[HSE] monoclinic ZrO₂ (space group P2₁/c), N–Mg complex (NO–MgZr), global-minimum configuration found for each charge state (remark: the supercell may bias an open shell's anisotropy; not checked against measurements): change in formation energy per unit tensile biaxial strain in the (001) plane for charge state +2 with the Fermi level at the valence band maximum = -79 meV/%, rate of change of formation energy with axial tensile strain, stress applied along [100] only, charge +2, electron chemical potential at the valence band maximum = -22 meV/%
[HSE] ZrSiO₄ (space group I4₁/amd), vacancy–Al complex (VO–AlSi), global-minimum configuration found for each charge state (remark: the supercell may bias an open shell's anisotropy; not checked against measurements): change in formation energy per unit tensile biaxial strain in the (001) plane for charge state +2 with the Fermi level at the valence band maximum = -89 meV/%, minimum ∂E_form/∂ε over orientations, uniaxial tension along [100] with lateral relaxation, charge state +2, Fermi level at Ev = -64 meV/%, max. dE_f/dε over orientations (uniaxial stress ∥ [100], tensile ε > 0, q = +2, EF = E_VBM) = -22 meV/%
[HSE] α-Al₂O₃, Zr–Cl complex (ZrAl–ClO), global-minimum configuration found for each charge state (remark: the spin is unsure; the supercell may bias an open shell's anisotropy; not checked against measurements): formation energy sensitivity to equibiaxial tensile strain in the (001) plane for the defect with charge 0, ∂E_form/∂ε = -659 meV/%, strain sensitivity of the defect formation energy under [100] uniaxial tensile stress, signed minimum over orientations (q = 0) = -249 meV/%, dE_f/dε for uniaxial stress ∥ [100] (ε > 0 in tension, q = 0, max. over orientations) = -209 meV/%
[HSE] fluorite CaF₂, F–F complex (Fᵢ–Fᵢ), global-minimum configuration found for each charge state (remark: the supercell may bias an open shell's anisotropy; not checked against measurements): minimum dE_f/dε over defect orientations for biaxial tensile strain in the (001) plane, charge state 0 = -143 meV/%, (dE_f/dε_∥)_max over orientations, (001) biaxial strain, tension positive, q = 0 = -106 meV/%, strain sensitivity of the defect formation energy under [110] uniaxial tensile stress, signed minimum over orientations (q = 0) = -57 meV/%, dE_f/dε for uniaxial stress ∥ [110] (ε > 0 in tension, q = 0, max. over orientations) = -15 meV/%
[HSEsol] monoclinic HfO2 (space group P21/c), Nb on Hf's site next to Y on Hf's site, in its lowest form at each charge (remark: the supercell may bias an open shell's anisotropy; not checked against measurements): change in formation energy per unit tensile biaxial strain in the (001) plane for charge state -1 with the Fermi level at the valence band maximum = -115 meV/%, rate of change of formation energy with axial tensile strain, stress applied along [100] only, charge -1, electron chemical potential at the valence band maximum = -82 meV/%
[DD-r2SCAN] monoclinic Ga₂O₃, Fe–C complex (FeGa–CO), global-minimum configuration found for each charge state (remark: the supercell may bias an open shell's anisotropy; not checked against measurements): change in formation energy per unit tensile biaxial strain in the (001) plane for charge state +1 with the Fermi level at the valence band maximum = -266 meV/%, rate of change of formation energy with axial tensile strain, stress applied along [100] only, charge +1, electron chemical potential at the valence band maximum = -115 meV/%
[HSE] rutile SnO2 (space group P42/mnm), In on Sn's site next to Sb on Sn's site, in its lowest form at each charge (remark: the supercell may bias an open shell's anisotropy; not checked against measurements): change in formation energy per unit tensile biaxial strain in the (001) plane for charge state +1 with the Fermi level at the valence band maximum = -26 meV/%, rate of change of formation energy with axial tensile strain, stress applied along [100] only, charge +1, electron chemical potential at the valence band maximum = -6 meV/%
[r²SCAN] α-quartz GeO2 (space group P3121), Mg on Ge's site, in its lowest form at each charge (remark: the supercell may bias an open shell's anisotropy; not checked against measurements): change in formation energy per unit tensile biaxial strain in the (001) plane for charge state -1 with the Fermi level at the valence band maximum = -56 meV/%, minimum ∂E_form/∂ε over orientations, uniaxial tension along [100] with lateral relaxation, charge state -1, Fermi level at Ev = -30 meV/%, max. dE_f/dε over orientations (uniaxial stress ∥ [100], tensile ε > 0, q = -1, EF = E_VBM) = 4 meV/%
[DD-r2SCAN] HfZrO4 (space group Pc), F on O's site next to Ti on Hf's site, an ordered alloy, in its lowest form at each charge (remark: the supercell may bias an open shell's anisotropy; not checked against measurements): formation energy sensitivity to equibiaxial tensile strain in the (001) plane for the defect with charge 0, ∂E_form/∂ε = 41 meV/%, ∂E_form/∂ε for [100] uniaxial loading with free lateral relaxation, tensile strain positive, charge 0 = 15 meV/%